Calculations on tungsten on the hafnium site near the a-HfO₂/1L-WSe₂ interface (d = 5.9 Å from interface 1 into a-HfO₂, local coordination 7 × O) with HISS (remark: one site in one model; one charge is only metastable; not converged with the cell's size; the same calculation in HSE06 missed its lab check) yield a transition level above valence band of monolayer WSe2 (0/-1) of 2.26 eV.
With HISS, we obtain for an O vacancy near the interface of amorphous Al2O3 on monolayer WSe2 (4.9 Å into the amorphous Al2O3 from interface 2, at a site bonded to 3 Al) (remark: one site in one model; a metastable level in HSE06; the same calculation in HSE06 missed its lab check) a transition level above valence band of monolayer WSe2 (+1/0) of 0.80 eV.